Calculated properties

## otherwise H-passivated Si(110) surface, reaction SnCl2(g) → SnCl2* (addition to dangling bonds; the Sn atom bridges the two sites) at two bonded surface atoms (bare Si and bare Si), cell cross-section 1.25 nm² parallel to the surface
r2SCAN+rVV10 results
remark: not checked against measurements; one of the step's bonds has already formed
adsorption energy of the reactant before it reacts (negative values mean binding): -1.08 eV

## a-SiO2 with Si-CH3 species at an areal density of 4.1 nm⁻², etch step (*O)3Si(CH3) + H2O(g) → (*O)2Si(CH3)(OH) + *OH (H2O breaking the Si-O back bond), scission of the 1.66 Å bond at the Si with starting bonds Si-O 1.61, 1.64, 1.66 Å and Si-C 1.84 Å, in-plane cell area 1.45 nm²
r2SCAN+rVV10 results
remark: not checked against measurements; one patch of a glass that a learned potential made; one site of one small amorphous model
ΔE_ads prior to reaction (< 0 when bound): -0.41 eV
energy change on forming the product from the separated reactants at the most favourable site identified: -1.39 eV